Calculated properties

| crystal | space group | case | functional | remark | result |
|---|---|---|---|---|---|
| Cu$_4$MoO$_5$ | #82 | - | DD-RSH-CAM with spin-orbit coupling | - | computed bandgap energy 1.42 eV |
| Be$_2$Nb$_3$Si$_2$ | #71 | - | r2SCAN meta-GGA | - | incompressibility 190 GPa |
| InSi2P | Pmn21 | - | r²SCAN, of the electrons alone, at long wavelengths | - | birefringence Δn 0.147; refractive index n 3.325 |
| CoS$_2$Zn | #26 | (120) slab | r2SCAN meta-GGA | - | surface energy 0.63 J m-2 |
| Nb$_3$SiTc$_4$Zn | #107 | spin-orbit: if heavy | r2SCAN meta-GGA | - | r2SCAN square-wire resistivity ρ (w = 8 nm, T = 300 K, any SOC correction included) 28.4 μΩ cm |
| ScTiB4 | P6/mmm | spin-orbit: if heavy | phonons alone in r²SCAN, at 300 K | - | r2SCAN electron-phonon resistivity at room temperature, SOC-corrected where applicable 7.11 μΩ cm; electron λ$_{mfp}$ (300 K, r2SCAN, any SOC correction applied) 17.3 nm |
| AlAs$_4$CuGe$_2$Si$_4$ | #21 | - | HSE06 hybrid DFT | - | computed smallest direct gap 0.40 eV; ρ 4.21 g/cm^3 |
| As$_3$Ga$_3$Ge | #146 | - | r2SCAN meta-GGA | - | ρ 5.26 g/cm^3; energy above the convex hull of competing phases 40 meV per atom |
| Co$_3$Mn$_5$O$_9$ | #4 | - | r²SCAN+U | - | formation energy per atom -1.64 eV/atom |
| AuCuGe$_2$Te$_6$Tl$_2$ | #15 | - | r2SCAN meta-GGA | - | net magnetization 0.00 Bohr magnetons per atom |
| neptunium dodecaboride | #225 | - | Meep, on r²SCAN | - | wire grid polarizer contrast ratio at 365 nm 25.4 dB; transmission of the wire grid at 365 nm 65 % |
| NaTe$_2$ | #139 | - | r²SCAN+rVV10 | - | atomic volume 32.1 Å^3/atom |
| YGaAl | P-6m2 | spin-orbit: if heavy | r2SCAN meta-GGA | - | r2SCAN square-wire resistivity ρ (w = 8 nm, T = 300 K, any SOC correction included) 32.1 μΩ cm |
| Y3Te4 | Pm-3m | spin-orbit: if heavy | the Boltzmann equation for a metal (on r²SCAN's electron-phonon coupling, with PBEsol's spin-orbit correction) | - | phonon-limited electrical resistivity at room temperature 34.66 μΩ cm; electrical resistivity due to phonon scattering at room temperature in the direction of highest conductivity (r²SCAN plus any spin-orbit coupling correction) 34.66 μΩ cm; resistivity anisotropy ρ$_{max}$/ρ$_{min}$ (r2SCAN, with any spin-orbit correction) 1.00; electron λ$_{mfp}$ (300 K, r2SCAN, any SOC correction applied) 9.9 nm; electron Drude lifetime τ$_D$ at room temperature from r2SCAN, with spin–orbit correction if any 13.3 fs; r2SCAN square-wire resistivity ρ (w = 8 nm, T = 300 K, any SOC correction included) 52.0 μΩ cm |
| HfIr$_4$Sb$_3$SnTi$_3$ | #215 | - | r2SCAN meta-GGA | - | formation energy per atom -0.88 eV/atom |
| HfNiO$_3$ | #161 | temperature: 300 | Boltzmann equation in r²SCAN+U | without scattering by spins | mean phonon thermal conductivity κ$_{ph}$ at room temperature calculated using r2SCAN with a Hubbard U correction 13.6 W m-1 K-1; lattice thermal conductivity along the least conductive direction at room temperature (BTE, r2SCAN+U) 12.60 W m-1 K-1; κ$_{lat}$ anisotropy ratio (max/min) at room temperature from BTE calculations using r2SCAN with a Hubbard U correction 1.24 |
| BHS | Pnnm | - | HSE06+D3 | - | net magnetization 0.00 Bohr magnetons per atom |
| NaAgZn4Sc2O8 | R-3m | - | r2SCAN meta-GGA | - | formation energy per atom -2.21 eV/atom |
| CoKMn$_2$O$_6$ | #162 | - | r²SCAN+U | - | incompressibility 72 GPa |
| InO$_4$RbZn$_2$ | #166 | (0001) slab | r2SCAN meta-GGA | - | valence band maximum below the vacuum level 0.98 eV |
| La2Pd11Ga3Th4O10 | I4/mmm | - | r2SCAN meta-GGA | - | ρ 9.68 g/cm^3; energy above the convex hull of competing phases 55 meV per atom; atomisation energy per atom 6.10 eV/atom; density of states at the Fermi level 0.23 per eV per atom |
| AgIn2AlTe4 | P3m1 | (0001) surface | r2SCAN meta-GGA | - | surface energy 0.03 J m-2 |
| Hf2TeO6 | P21/c | - | r²SCAN+D4 | - | static relative permittivity 22.8 |
| lanthanum metaborate | #5 | (111) slab | r2SCAN meta-GGA | perhaps lowered by a distortion | surface energy 1.12 J m-2 |
| Cu$_3$GeLi$_5$O$_{12}$Ti$_3$ | #2 | - | r²SCANh | - | computed E$_g$^SOC 2.34 eV; ρ 4.50 g/cm^3; energy above the convex hull of competing phases 12 meV per atom |
| AsIn$_2$P | #115 | (112) slab | r²SCAN+rVV10 | - | valence band maximum below the vacuum level 5.24 eV |
| Cs2MgGeTe4 | C2/c | (11-1) surface | r²SCAN+rVV10 | - | surface energy 0.26 J m-2 |
| Fe7Ni8Ga | I4/mmm | - | r2SCAN meta-GGA | - | atomic volume 11.3 Å^3/atom |
| Al3Ge2As3 | R3m | temperature: 300 | Boltzmann equation in the hybrid HSE06 | - | average lattice thermal conductivity at room temperature from the Boltzmann transport equation (HSE06) 50.17 W m-1 K-1; HSE06 Boltzmann-transport lattice thermal conductivity κ$_l$ along the poorest-conducting direction at room temperature 37.61 W m-1 K-1; ratio of maximum to minimum directional lattice thermal conductivity at room temperature from the Boltzmann transport equation with HSE06 1.50; mean relative phonon linewidth at room temperature (HSE06) 0.3 %; wave-like tunneling fraction of κ$_L$ at room temperature from the Boltzmann transport equation with HSE06 0.47 % |
| actinium sesquioxide | #12 | - | DFT (PBEsol) | - | computed smallest direct gap 3.28 eV; computed E$_g$^SOC 3.00 eV |
| Cr$_2$Cs$_2$Te$_3$ | #2 | - | HSE06 hybrid DFT | - | computed bandgap energy 1.55 eV |
| MgBeO2 | P3m1 | - | r²SCAN+U | - | shear modulus of elasticity 71.8 GPa; Young modulus 188 GPa |